Crystal  System  Method  Remark  ¹⁷O quadrupolar coupling constant C_Q [MHz]
amorphous InGaZnO4 of low density (5.53 g/cm³)  O atom (bonded to 3 In at 2.03 to 2.19 Å), defect-free, quenched sample 4  HSE06 on r2SCAN geometries  such values missed their lab check; a learned potential made the glass  -2.98